## GdRuPdSi2 in I-4m2
SevenNet-l3i5 (machine-learned potential) results
ΔEf: -0.88 eV atom⁻¹

## BiSb3SSe5 in Cm
r2SCAN+D3(BJ) results
remark: doubtful: it includes the strain energy of another functional's geometry
ΔEf: -0.29 eV atom⁻¹

## trigonal Pb3Si2C3 in P3m1, atomically thin sheet, 1 layer
rev-vdW-DF2 results
ΔEf: 0.57 eV atom⁻¹

## KRb5F6 in C2/m
PET-MAD-S 1.6+D3(BJ) (machine-learned potential) results
ΔEf: -2.96 eV atom⁻¹

## trigonal Pd3PtTe4 in P-3m1
PBEsol results
ΔEf: -0.34 eV atom⁻¹

## rhombohedral Al5AsSb4 in R3m
PET-OMat-S (machine-learned potential) results
ΔEf: -0.19 eV atom⁻¹

## Zr3CN in R-3
PET-OMat-S (machine-learned potential) results
ΔEf: -1.09 eV atom⁻¹

## monoclinic B4N3P in Cm
PBEsol results
ΔEf: -0.83 eV atom⁻¹

## InGa3Al2As2Sb4 in C2
MACE-MPA-0 (machine-learned potential) results
ΔEf: 0.03 eV atom⁻¹

## monoclinic Mg4ZnCdO6 in Cm
PBEsol results
ΔEf: -2.22 eV atom⁻¹

## Janus PtSSe
PBE+D3(BJ) results
ΔEf: -0.41 eV atom⁻¹

## Si5C4Ge in Imm2
LDA results
remark: doubtful: it includes the strain energy of another functional's geometry
ΔEf: -0.01 eV atom⁻¹